Simulation summary

The reaction YCl3* + pyridine(g) → YCl3(py)* (py = pyridine) at a top Y atom (originally bonded to 5 O) on clean bixbyite Y2O3(111) (1.94 nm² cell) was studied in HSE06-D3(BJ)//r2SCAN+rVV10 (remark: not checked against measurements; a state may be metastable), where its energy of reaction for ligand uptake equals 0.02 eV.

Within RPBE//r2SCAN+rVV10, the reaction Ga* + F* + Hacac(g) → Ga(acac)* + HF(g) at a top Ga atom (originally bonded to 5 F) on fivefold-coordinated site on GaF3(01-12) (2.01 nm² cell) (remark: not checked against measurements) is found to have an energy of reaction for ligand uptake of -0.17 eV.

Within HSE06-D3(BJ)//r2SCAN+rVV10, the reaction Ti(acac)* + Hacac(g) → Ti(acac)2* + H* (on O) at a top Ti atom (originally bonded to 5 O) on clean rutile TiO2(110) surface (1.15 nm² cell) (remark: not checked against measurements; a state may be metastable; crowded by its periodic images; sensitive to the slab's thickness) is found to have an energy of reaction for ligand uptake of -0.30 eV.

The reaction Pd* + CO(g) → Pd(CO)* at a top Pd atom (originally bonded to 4 Cl) on α-PdCl2 (110) (1.55 nm² cell) was studied in RPBE//r2SCAN+rVV10 (remark: not checked against measurements), where its energy of reaction for ligand uptake equals -0.24 eV.

The reaction AlI2* + F* + HI(g) → AlI3* + HF(g) at the added Al atom (originally bonded to 5 F) on α-AlF3(01-12) with an added AlF3 monomer (1.92 nm² cell) was studied in RPBE//r2SCAN+rVV10 (remark: not checked against measurements; a state may be metastable), where its energy of reaction for ligand uptake equals 0.64 eV.

The reaction Si* + F* + Hacac(g) → Si(acac)* + HF(g) at a top Si atom (originally bonded to 3 O and 1 F) on SiO2(101) (α-cristobalite) with 4.9 F nm⁻² (1.63 nm² cell) was studied in ωB97M-V//r2SCAN+rVV10 (remark: not checked against measurements), where its energy of reaction for ligand uptake equals 0.33 eV.

The reaction Mg* + F* + Hacac(g) → Mg(acac)* + HF(g) at a top Mg atom (originally bonded to 5 F) on (110) MgF2 surface (1.58 nm² cell) was studied in r2SCAN+rVV10 (remark: not checked against measurements), where its energy of reaction for ligand uptake equals -0.35 eV.

The reaction Ga* + F* + CH3OH(g) → Ga(OCH3)* + HF(g) at a top Ga atom (originally bonded to 3 F and 2 O) on fluorinated β-Ga2O3(010) with 11.6 F/nm² (1.37 nm² cell) was studied in RPBE//r2SCAN+rVV10 (remark: not checked against measurements; the surface is metastable, as it has a lower form), where its energy of reaction for ligand uptake equals 0.04 eV.

Within HSE06-D3(BJ)//r2SCAN+rVV10, the reaction Sn(acac)* + Hacac(g) → Sn(acac)2* + H* (on O) at a top Sn atom (originally bonded to 5 O) on clean rutile SnO2(110) surface (1.29 nm² cell) (remark: not checked against measurements; a state may be metastable; sensitive to the slab's thickness) is found to have an energy of reaction for ligand uptake of 0.03 eV.

The reaction Hf* + F* + CH3OH(g) → Hf(OCH3)* + HF(g) at a top Hf atom (originally bonded to 6 F) on amorphous-phase HfF4 (1.39 nm² cell) was studied in HSE06-D3(BJ)//r2SCAN+rVV10 (remark: not checked against measurements; one site of one small amorphous model), where its energy of reaction for ligand uptake equals -0.03 eV.

The reaction Zn(NMe3)* + NMe3(g) → Zn(NMe3)2* at a top Zn atom (originally bonded to 4 F and 1 O) on fluorinated wurtzite ZnO(10-10), with 11.9 F per nm² (1.34 nm² cell) was studied in rev-vdW-DF2//r2SCAN+rVV10 (remark: not checked against measurements; a state may be metastable; the surface is metastable, as it has a lower form), where its energy of reaction for ligand uptake equals -0.98 eV.

Within HSE06-D3(BJ)//r2SCAN+rVV10, the reaction Hf(OCH3)3* + F* + CH3OH(g) → Hf(OCH3)4* + HF(g) at a top Hf atom (originally bonded to 6 F) on (100) HfF4 surface (1.52 nm² cell) (remark: not checked against measurements; a state may be metastable) is found to have an energy of reaction for ligand uptake of 0.53 eV.